Simulation summary

GaNi₃Mn₂ [P6₃/mmc], (0001) surface; DFT-r2SCAN; work function φ: 4.1 eV
PbSrRb₂F₆ [P2₁/c]; r²SCAN+U; K0: 43 GPa
NiCu₂Ge [P4/mmm]; DFT-r2SCAN; density ρ: 9.06 g/cm^3; cohesion energy: 4.13 eV atom⁻¹; N(EF): 0.445 per eV per atom
La₃SbN [P6₃/mmc]; DFT-r2SCAN (remark: the magnetic order is undecided); maximum local magnetic moment: 0.05 μ_B; Js: 0.05 T; Fermi-level spin polarization magnitude: 32 %
W₃KTe₃ [P6₃/m]; r²SCAN+rVV10; modulus of elasticity in shear: 24 GPa; Young modulus: 59 GPa
Au₃CuY₄Si₄ [P6₃/mmc], (101̄2) surface; DFT-r2SCAN; surface energy per unit area: 1.4 J/m^2
Sn₄ZrGaLuO₁₃ [C2/m], (201) surface; DFT-r2SCAN (remark: may be polar); surface energy per unit area: 1.3 J/m^2
Be₁₆NiSi₁₆As₃₂ [P2]; DFT-r2SCAN; total magnetic moment per atom: 0.0 μ_B/atom
Hg₂Ta₃Sc₂C₄ [R3̄m]; DFT-r2SCAN; V/N: 14 Å^3/atom
V5Ga3O [P63/mcm]; DFT-r2SCAN; calculated energy gap: 0.0 eV
Th3N4 [I-43d]; DFT-HSE06; calculated minimum vertical gap between the valence and conduction bands: 2.79 eV; density ρ: 11.36 g/cm^3; signed distance to the hull of all other phases (positive above): 111 meV atom⁻¹; vs experimental value: Th3N4 (Al4C3 type, R-3m): density = 10.54 g/cm³ (298 K, X-ray density, X-ray powder diffraction)
Pt₃Ni₂Fe [Cmmm]; DFT-r2SCAN; total magnetic moment per atom: 1.1 μ_B/atom